First-principles data

## Al(N(CH3)2)3 adsorbed on Al-terminated RuAl(100) precovered with 2.5 (Cp) per nm², slab cell with a surface area of 1.61 nm²
rev-vdW-DF2 results
remark: this method missed its lab check on clean surfaces
adsorption energy (negative values indicate binding): -0.91 eV
change in adsorption energy relative to the clean surface (positive = weaker binding): 2.05 eV